crystal & space group & functional & remark & result \\
\hline
BaMg2Sb2 & I4/mmm & r2SCAN+rVV10 & - & elastic tensor component C$_{11}$ 85.1 GPa; elastic tensor component C$_{12}$ 12.6 GPa; elastic tensor component C$_{13}$ 21.0 GPa; elastic tensor component C$_{33}$ 64.4 GPa; elastic tensor component C$_{44}$ 11.1 GPa; elastic tensor component C$_{66}$ 21.8 GPa \\
La$_{2}$PdCu$_{4}$Ge$_{3}$ & P-4m2, no. 115 & r²SCAN & - & shortest Cu–Ge distance 2.40 Å; shortest Pd–Cu distance 2.50 Å; shortest La–Ge distance 3.24 Å \\
RbZnScCl6 & P-31c & r2SCAN+rVV10 & - & ⟨q$_{Bader}$⟩(Rb) 0.89 e; ⟨q$_{Bader}$⟩(Zn) 1.24 e; ⟨q$_{Bader}$⟩(Sc) 2.03 e; ⟨q$_{Bader}$⟩(Cl) -0.69 e \\
LaCoZnGa$_{2}$ & P4/mmm, no. 123 & r²SCAN & - & ε$_{1}$ at 633 nm 5.8; imaginary part of the dielectric function at 633 nm 20 \\
C14H24CuN2O10S4 & P-1 & HSE & - & calculated bandgap 3.95 eV \\
FeSiO$_{3}$ & P2$_{1}$/c, no. 14 & r2SCAN+U & - & mean Fe Bader volume 10.0 Å3; mean Si Bader volume 2.8 Å3; mean O Bader volume 14.1 Å3 \\
ordered ZrSe$_{1.5}$S$_{0.5}$ & Pmn2$_{1}$, no. 31 & r2SCAN+rVV10 & - & band gap pressure coefficient -59.1 meV/GPa; calculated slope of E$_{g}$ versus the natural logarithm of volume 1.61 eV; calculated change in the smallest direct energy gap per unit volumetric strain 1.69 eV; incompressibility K 27.3 GPa \\
K$_{3}$Os$_{2}$P$_{3}$ & P2$_{1}$/m, no. 11 & r²SCAN & - & ⟨q$_{Bader}$⟩(K) 0.76 e; ⟨q$_{Bader}$⟩(Os) -0.13 e; ⟨q$_{Bader}$⟩(P) -0.67 e \\
KLiZn$_{2}$Cl$_{6}$ & C2/c, no. 15 & r2SCAN+rVV10 & - & CBM effective mass 0.54 m₀ \\
AgPdIrO$_{4}$ & Imma, no. 74 & HSE & - & maximum absolute local magnetic moment on Ir (atomic-sphere integration) 0.74 μB \\
LiPaS$_{3}$ & C2/m, no. 12 & r2SCAN+rVV10 & - & CBM effective mass 13.00 m₀ \\
Pr$_{2}$Mn$_{2}$O$_{3}$Se$_{2}$ & I4/mmm, no. 139 & r²SCAN & 4f levels left out; 4f moments left out & band gap pressure coefficient -48.2 meV/GPa; calculated slope of E$_{g}$ versus the natural logarithm of volume 3.80 eV; calculated change in the smallest direct energy gap per unit volumetric strain 3.10 eV; relative change in magnetic moment per unit volumetric strain, (dM/M)/(dV/V) 0.15; incompressibility K 78.9 GPa \\
AgScV$_{2}$O$_{7}$ & C2, no. 5 & r²SCAN & - & electron effective mass along a direction 14° from [100] 1.7 m₀; electron effective mass along a direction 14° from the reciprocal axis c* 2.7 m₀; electron effective mass along b 18 m₀ \\
Mg$_{2}$Zn$_{3}$Ga & Cm, no. 8 & r²SCAN & - & ⟨q$_{Bader}$⟩(Mg) 1.58 e; ⟨q$_{Bader}$⟩(Zn) -0.74 e; ⟨q$_{Bader}$⟩(Ga) -0.93 e \\
BaMg$_{2}$PtSi & I4mm, no. 107 & r²SCAN & metallic, and in good metals electrons carry most of the heat & κ$_{el}$ at 300 K from the Wiedemann–Franz relation 35 W m⁻¹ K⁻¹; K/μ 2.18; speed of longitudinal sound waves 4.07 km/s; transverse elastic wave velocity v$_{t}$ 2.17 km/s; mean sound velocity v$_{m}$ 2.43 km/s; Debye temperature (Θ$_{D}$) 253 K; minimum phonon thermal conductivity 0.57 W m⁻¹ K⁻¹ \\
Sc$_{2}$CoAu & P4/mmm, no. 123 & r²SCAN & - & imaginary part of the interband dielectric function at 3 eV 10; imaginary part of the interband dielectric function at 5 eV 7.8 \\